Calculations on vacancy-assisted Pd migration in Ru-Al compound Ru2Al3 in I4/mmm, No. 139 (Pd substituting for Al together with an Al vacancy as the initial state, whose lowest-energy solute-vacancy complex places Pd on an Ru site) with RPBE on r²SCAN geometries (remark: the same calculation in r2SCAN missed its lab check; an upper bound) yield an activation energy of diffusion at a fixed vacancy concentration of 0.74 eV.
With r²SCAN+rVV10, we obtain for the reaction Si-O + H2S → Si-SH + H-O of one molecule with one Si-O bond in glassy phosphosilicate network of composition Si32P4O74 with 0.125 P atoms per Si (attack on the Si of an SiO4 unit at one 1.62 Å bond chosen for a low saddle point, leaving O shared by 2 Si with a bridging angle of 132°) (remark: the glass is a bond-switching model) a ΔZPE of the pre-reaction complex (vs. free molecule + bare glass) of 0.09 eV, a ZPE of the transition state minus that of the free gas and the empty glass of 0.00 eV and a change in zero-point energy on reaction (from the free molecule and the empty glass) of 0.14 eV.
Calculations on a substitutional Sn atom (SnOs) in Os in P6_3/mmc, No. 194 with PBEsol on r²SCAN geometries (remark: not checked against measurements) yield a Sn defect formation energy (reference: elemental bulk Sn) of 1.93 eV.
Calculations on Sb at the Σ5 (001) twist GB in fcc Cu (area per solute atom of 0.64 nm²) with RPBE (remark: only its sign in r2SCAN was checked against measurements) yield a free-surface minus interface segregation energy per solute atom (Rice-Wang, negative = embrittling), with the most stable site on either fracture surface of -0.96 eV.
Calculations on interstitial K in alpha-quartz SiO2 in P3221 (charge 0, spin 1/2, about C1 symmetry, nucleus: Si with 4 O at 1.68 to 1.75 Å, with the most spin) with HSE06 hybrid DFT (remark: this charge is never the stable one; the isotropic part lacks core polarization) yield a smallest-magnitude principal value of the ²⁹Si hyperfine tensor of -1119 MHz, a median-magnitude eigenvalue of A(²⁹Si) of -1128 MHz and a largest-magnitude principal component of A(²⁹Si) of -1254 MHz.
With PBEsol + Kubo-Greenwood, we obtain for random substitution of aluminum by magnesium in Al in Fm-3m, No. 225 (concentration of 5.8 per 100 host sites, no thermal vibrations, isotropic average) a residual (zero-temperature) resistivity of 2.4 uOhm cm and a ratio of residual resistivity ρ0 to defect content of 0.42 μΩ cm per % of sites.
Calculations on the reaction Ir(CH2CHCH2)3* → Ir(CH2CHCH2)2* + CH2CHCH2* on Ir(111) precovered with 3.1 CH2CHCH2 per nm² (1.61 nm² cell) with r²SCAN+rVV10//rev-vdW-DF2 (remark: the same calculation in rev-vdW-DF2 missed its lab check on clean surfaces' barriers) yield an activation energy from the adsorbed reactant of 0.57 eV.
Calculations on gaseous Ge(NH2)4 (name: tetraaminogermane) with binary-encounter-Bethe (BEB) theory on G0W0 levels//ωB97X-D3(BJ) (remark: this method missed its lab check) yield a maximum total electron-impact ionization cross section of 14.7 Å².
Calculations on the reaction Si-O + CH3OH → Si-OCH3 + H-O of one molecule with one Si-O bond in OSG (SiCOH) with one methyl group per Si atom (modeled as Si22C22O33H66) (at one Si–O–Si linkage of 132°, 1.63 Å breaking bond selected for a low-energy saddle point, target Si bonded to 3 O and 1 C, leaving O to 2 Si) with r²SCAN+rVV10 (remark: the glass is a bond-switching model) yield a ΔZPE of the pre-reaction complex (vs. free molecule + bare glass) of 0.06 eV and a change in zero-point energy on reaction (from the free molecule and the empty glass) of 0.06 eV.
With rev-vdW-DF2, we obtain for CHOH adsorbed on Mo(321) precovered with 9.0 CO per nm² (1.11 nm² cell) (remark: this method missed its lab check on clean surfaces; the layer rearranges into a higher form than its reference, and a lower one may exist; the layer has a lower arrangement that the search missed; the search may have missed a lower arrangement of the layer) a formation energy w.r.t. CH4(g) + H2O(g) + H2(g) of 1.29 eV and an adsorption energy penalty vs. the clean surface (positive = weaker binding) of 0.38 eV.
Calculations on a substitutional Ca impurity at the Ga site paired with a substitutional Si impurity at the Ga site (CaGa–SiGa) in β-Ga2O3 (minimum-energy configuration at every charge state) with HSE06 hybrid DFT (remark: the supercell may bias an open shell's anisotropy; not checked against measurements) yield a strain derivative of the defect formation energy, dE_f/dε, for biaxial tension in the (001) plane, q = +1, EF at the VBM of -176 meV/% and a slope of defect formation energy vs. tensile strain, uniaxial stress along [100], charge +1, Fermi level at the valence band edge of -52 meV/%.
Calculations on a C atom (in C9H24N3Zr; bonded to 3 H and C; one of 3 alike) of the adsorbed product of the step O-H* + Zr(NEtMe)4 → O-Zr(NEtMe)3* + HNEtMe on α-Al2O3 (0001) (hydroxylated, bridging OH: 15.3 nm⁻²) (surface concentration Γ = 0.73 nm⁻²) with HSE06 ΔSCF on r²SCAN+rVV10 geometries (remark: its lab check passed, but had no case like this; the product may have lower forms) yield an EB(C 1s) (adsorbate-free surface E_vac = 0, calibrated to one experimental line) of 288.74 eV.
With DD-r²SCAN, we obtain for a substitutional F impurity at the N site paired with an interstitial H atom (F_N–H_i) in wurtzite GaN (total spin moment of 0 μB in the +3 charge state and 1 μB in the +2 charge state) (remark: one charge is never the lowest (negative U); the pair isn't bound at some charges) a mass-weighted structural difference ΔQ = (Σ mi ΔR_i²)^½ between charge states +3 and +2 of 3.49 amu^½ Å and a ΔR_max between charge states +3 and +2 of 0.66 angstrom.
With RPBE//r²SCAN+rVV10, we obtain for the etch step (*N)3Si(NH2) + HF(g) → (*N)2SiF(NH2) + *NH (HF breaking the Si-N back bond, with a neighbouring group of the surface as the proton's relay) on amorphous Si3N4 with NH2 and NH surface densities of 4.3 and 4.3 nm⁻² (at the Si atom initially coordinated to four N atoms at 1.72, 1.75, 1.77 and 1.77 Å, breaking the 1.77 Å bond, 1.16 nm² supercell) (remark: r2SCAN+rVV10 missed its lab check on barriers; a barrierless path may exist; a higher saddle may lie on the way; its edge-sharing tetrahedra may be unusually reactive; one patch of a glass that a learned potential made; one site of one small amorphous model; the saddle covers only a later part of the step; the saddle covers only part of the step; the surface is metastable, as it has a lower form) a reverse activation energy of 2.23 eV.
Calculations on a Ga atom (bonded to 4 O; 3.36 Å from the defect) at an O vacancy (charge 0; the missing O was bonded to 3 Ga; nearest metals Ga at 1.4 Å, Ga at 1.8 Å, Ga at 2.2 Å, Ga at 3.4 Å and Ga at 3.4 Å) in amorphous In-Ga oxide (In:Ga = 1:5) with LAK on r²SCAN geometries (remark: such values missed their lab check; a learned potential made the glass) yield a C_Q(⁷¹Ga) of 24.8 MHz.
With ωB97M-V//ωB97X-D3(BJ), we obtain for gaseous Co(MeCp)(chd) (name: (1,3-cyclohexadiene)(methylcyclopentadienyl)cobalt) a Co 3d character of the orbital vacated on vertical ionization of 84 %, a C 2p character of the orbital vacated on vertical ionization of 11 % and a r_rms of the orbital vacated on vertical ionisation of 1.1 angstrom.
Calculations on an interstitial Ar atom (Ar_i) in Ti-Al compound TiAl3 in I4/mmm, No. 139 (energetically most favorable site, Ar dislodges Al and takes its place, 4 Ti and 8 Al around Ar, host Al moved off regular sites) with r2SCAN meta-GGA yield a lowest of the three local vibrational mode energies of Ar (host atoms fixed) of 16 meV, a ħω_2 of Ar in the frozen host (ω1 ≤ ω2 ≤ ω3) of 17 meV and a highest Ar vibrational frequency ħω in the rigid-lattice approximation of 26 meV.
With LAK on r²SCAN geometries, we obtain for an O atom (bonded to 1 In and 2 Ga at 1.88 to 2.22 Å) in indium gallium oxide (amorphous, 2 In per 1 Ga) (quenched structure 7, no defects) (remark: such values missed their lab check; a learned potential made the glass) a ¹⁷O NMR quadrupolar coupling parameter C_Q of 2.69 MHz.
Calculations on an ordered monolayer of the alkene C6H12 (C-H* + R-CH=CH2 → C-CH2CH2R*, R = butyl) on diamond(111), with one H on each top C atom with optB88-vdW on rev-vdW-DF2 geometries (remark: not checked against measurements; a small difference, which magnifies errors) yield a ΔE_rxn per additional molecule for a coverage change from 3.65 to 4.56 nm⁻² (exothermic if negative) of -1.0 eV and a ΔE_rxn per additional molecule for a coverage change from 4.56 to 5.21 nm⁻² (exothermic if negative) of -0.6 eV.
Calculations on interstitial oxygen near the interface of a HfO2/SiO2 stack on Si0.5Ge0.5(001) strained to the Si lattice (0.8 Å from the upper (001) face of Si0.5Ge0.5, interface 1, into amorphous SiO2, bonded to 2 Si (charge 0) or 2 Si (charge -2)) with TASK (remark: one site in one model; includes a wider rearrangement of the stack; its rebonding leaves an atom further out short of a bond; not converged with the cell's size; its depth differs with its charge; the same calculation in HSE06 missed its lab check) yield an effective U for charge state -1 of -0.50 eV.
With r2SCAN meta-GGA, we obtain for Zr on Al's site in GaAl3P4 in P-43m (an ordered alloy) a nearest-neighbour Zr–P distance, charge state 0 of 2.53 angstrom and a displacement of Zr from the lattice site in charge state 0 of 0.01 angstrom.
Calculations on a C atom (bonded to H, O and C) of intact adsorbed MeCHO on TiO2(001) (anatase, hydroxylated, terminal OH at 4.7 nm⁻²) (surface concentration Γ = 0.78 nm⁻²) with r²SCAN ΔSCF on r²SCAN+rVV10 geometries (remark: the real surface's full reconstruction is left out; at best metastable, as a reacted form is lower; less sure, as electrons probably drifted into a level that the hole pulls down) yield an EB(C 1s) (adsorbate-free surface E_vac = 0, calibrated to one experimental line) of 293.38 eV.
With rev-vdW-DF2//r²SCAN+rVV10, we obtain for the removal of one surface atom as WOF4(g) on W(110) with 10.6 × 10¹⁴ F atoms/cm² adsorbed onto its 0.5 ML (2×1) phase of threefold-hollow O (surface unit cell of 1.13 nm²) (remark: not checked against measurements; a rebuilt layer, which a real surface needn't reach; an upper bound) a ΔE_removal at the most favorable site found, with any ligands drawn from the surface of 0.68 eV.
Calculations on the decomposition of SiCl3CH2CHCH2* into SiCl2CH2CHCH2* and Cl* over Ni/Si-terminated NiSi(010) (lattice constants ordered b < a < c) with RPBE//rev-vdW-DF2 (remark: not checked against measurements) yield a reaction energy at infinite separation of the adsorbed species of -0.73 eV.
Calculations on the SnSe2/CdCl2 heterostructure (SnSe2 bottom, CdCl2 top), layers parallel, midway between AbC AbC and AbC BcA stacking (atomic planes listed from the bottom, A/B/C for anions, layers strained to share one in-plane unit cell) with rev-vdW-DF2 (remark: not checked against measurements) yield a ΔV (top vacuum − bottom vacuum) of 63.2 mV.
Calculations on magnesium interfacial diffusion at the coincidence-lattice interface of Rh(111) against Al-terminated Al2O3(0001) in its α phase (near-coincidence 3:1 cell, rotated through 30°, Al2O3 layer under -2.2% and -2.2% in-plane strain) with r2SCAN meta-GGA (remark: this method missed its lab check; an idealized interface; the cell's two interfaces act on each other across the thin layer) yield an Arrhenius activation energy for diffusion along [-101], including any point-defect formation term of 1.70 eV, an Arrhenius activation energy for diffusion along [1-21], including any point-defect formation term of 1.70 eV, a minimum activation energy over directions, referenced to bulk diffusion of -1.89 eV and an activation energy in the easiest direction minus the bulk value, plus the segregation energy of -2.37 eV.
With PBE0-D3(BJ)//ωB97X-D3(BJ), we obtain for the gas-phase dissociative electron attachment e⁻ + Y(NH2)(OEt)2 → Y(NH2)(OEt) + OEt⁻ (remark: not checked against measurements) a thermodynamic threshold energy at 0 K of 3.09 eV.
Calculations on a substitutional Sc impurity at the Si site paired with a C-site vacancy (ScSi–VC) in 4H-SiC (at the h site of C and the k site of Si, spin moment 0 μB in charge state +1 and 1 μB in charge state 0) with HISS (remark: such barriers missed their lab check, and real ones can be far lower) yield a ΔEb for e⁻ capture (Marcus), initial charge state +1 of 0.78 eV, a height of the crossing point above the initial-state minimum in the configuration coordinate diagram, hole capture at q = 0 of 0.77 eV and a Marcus barrier for hole capture in charge state 0 of 0.77 eV.
With DD-PBE0 on HSE06 geometries, we obtain for a substitutional Mg impurity at the Hf site paired with a substitutional Ta impurity at the Hf site (MgHf–TaHf) in monoclinic HfO2 (charge 0, spin 1/2, about C1 symmetry, nucleus: Hf with 7 O at 2.04 to 2.23 Å, 2.23 Å from the atom with the most spin) (remark: this charge is never the stable one) a net unpaired spin inside the atomic Voronoi polyhedron of -0.011 electrons.
With HSE06 (relaxed in HSE06), we obtain for H interstitial in an amorphous In-W mixed oxide (In:W = 14:1 by moles of metal) (remark: a learned potential made the glass; not checked against measurements; the RPA puts such levels lower in energy; single trapped electrons weren't searched, and may be lower in hybrids) a width (standard deviation) of the distribution of (+1/-1) transition levels over sites (charge -1 limited to the hydride form) of 0.17 eV.
With HSE06 on r²SCAN+rVV10 geometries, we obtain for Hf0.5Zr0.5O2:Lu (Pca2₁, 6.25% cation-site substitution, 1.56% of O sites vacant for charge balance) (εxx = εyy = +2% referred to the polar phase's (111) plane, this phase's own lowest-energy orientation, one SQS realization, Hf15Zr15Lu2O63) (remark: not checked against measurements) a computed Eg (counting any defect levels) of 4.97 eV.
With DD-PBE0 on HSE06 geometries, we obtain for a substitutional Pt impurity at the Al site (PtAl) in wurtzite AlN in P6_3mc, No. 186 (charge +1, spin 1, about C3v symmetry, nucleus: Al with 4 N at 1.87 to 1.89 Å, 3.18 Å from the atom with the most spin, mean of 6 alike) (remark: the isotropic part lacks core polarization) an isotropic hyperfine parameter a for ²⁷Al of 2.93 MHz and a ²⁷Al dipolar hyperfine coupling b (A∥ = a_iso + 2b) of 0.87 MHz.